We ran r²SCAN+rVV10 on substitutional Ag on the Pt site in freestanding 1T-PtSe$_2$ monolayer (remark: such values missed their lab check) and found that its (+1/0) level relative to the valence band maximum is 0.00 eV, its (+1/0) level's depth below the conduction band minimum is 1.57 eV, its absolute (+1/0) transition level (vacuum level = 0) is -5.95 eV, its (0/−1) level relative to the valence band maximum is 1.04 eV, its (0/−1) level's depth below the conduction band minimum is 0.54 eV and its absolute (0/-1) transition level (vacuum level = 0) is -4.92 eV.